Calculated properties

Formula & Space group & Case & Functional & Remark & Result \\
\hline
the reaction CH3CCH* + O* → CH2CCH* + OH* on Mo(110) & - & - & harmonic transition-state theory on rev-vdW-DF2 & this method missed its lab check on barriers & log10 k_fwd (s⁻¹ per site, unit coverages) at 200 °C -4.1; log10 k_fwd (s⁻¹ per site, unit coverages) at 300 °C -1.2; log10 k_fwd (s⁻¹ per site, unit coverages) at 400 °C 0.9; log10 of the backward rate constant in site⁻¹ s⁻¹ at 300 °C and unit coverages 9.4 \\
diamond cubic Si & Fd-3m & Pd on Si's site next to interstitial H, net spin 1 μB at charge 0 and 0 μB at charge -1 & DD-r2SCAN & the spin is unsure; one vibration describes it poorly; such barriers missed their lab check, and real ones can be far lower & ΔEb for electron capture, q = 0 (classical, from potential energy curves along the configuration coordinate) 0.33 eV; Marcus barrier height for electron trapping at the defect with charge 0 0.05 eV \\
clean (10-10)-oriented slab of wurtzite ZnO & - & ligand transfer O* + TiF4 → O-TiF3* + F*, which hands F to a top Zn atom (originally bonded to 3 O), 1.34 nm² cell & r2SCAN+rVV10 & the ligand ends on another atom & F-Zn distance in the product between the atoms that were meant to bond 3.19 Å; r(Ti–O) for the newly formed bond, product 1.99 Å \\
[MoO3(C9H6NO)(H2O)]⁻(aq) & - & distorted octahedral, singlet, ligand bound by 1 phenolic O and 1 ring N; ligand, in any protonation state: 8-hydroxyquinolinate & B3LYP-D4/C-PCM with no outer waters & - & highest vibrational wavenumber in the harmonic approximation 3836 cm^-1 \\